Simulation summary

- B2SbAs [P-4m2], on the lattice of B2SbP: PBE Voigt–Reuss–Hill shear modulus 113.3 GPa, modulus of elasticity (Hill average) 273.3 GPa, C11 325.1 GPa, C12 42.97 GPa, C13 96.02 GPa
- RuFe2Pd [P4/mmm]: MACE-MPA-0 (machine-learned potential) (remark: not the ground state) Voigt–Reuss–Hill shear modulus 44.64 GPa, modulus of elasticity (Hill average) 123.0 GPa, C11 185.4 GPa, C12 169.3 GPa, C13 159.0 GPa, C33 168.1 GPa
- SnGeSi2O8 [C2]: SevenNet-0 (machine-learned potential) Voigt–Reuss–Hill shear modulus 23.85 GPa, modulus of elasticity (Hill average) 49.24 GPa, Voigt-Reuss-Hill Poisson ratio ν_VRH 0.032, polycrystalline P-wave velocity 3.937 km s⁻¹, transverse wave speed cT in a polycrystalline solid 2.737 km s⁻¹, Debye characteristic temperature from elastic data 349.2 K
- InB2Sb3 [P3m1]: PET-OMAD-S (machine-learned potential) Voigt–Reuss–Hill shear modulus 16.78 GPa, modulus of elasticity (Hill average) 45.96 GPa, C11 109.2 GPa, C12 34.35 GPa, C13 41.08 GPa, C33 80.94 GPa